Simulation summary

Compound, Symmetry, Case, Theory, Remark, Average DOS within approximately ±0.2 eV of the Fermi level [states/eV per atom]
SrFe2As2 (Sr-122), No. 139, "(101) surface, 11.3 Å thick layer", DFT-PBE, doubtful, 1.140
W3Re, Immm, "(010) surface, 8.9 Å film", WC, -, 0.932